TaNbSi2 (R-3m)
functional: DFT (PBEsol)
ΔEf: -0.17 eV/atom